Crystal  Theory  Remark  Specific grain boundary energy [J/m²]
Σ67 (972)[-111] symmetric tilt grain boundary in bcc Mo  GGA-PBEsol  the same calculation in r2SCAN missed its lab check  1.994
the Σ77 (8-23)[11-2] symmetric tilt grain boundary in fcc Ir  RPBE  the same calculation in r2SCAN missed its lab check  1.589
Σ37 (43-70) twin boundary in WC-type TaN  RPBE  not checked against measurements  1.883
CSL Σ3 asymmetric tilt grain boundary (7 7 1̄1)/(5̄ 5̄ 13), common axis [11̄0], in fcc rhodium  GGA-PBEsol  the same calculation in r2SCAN missed its lab check  1.278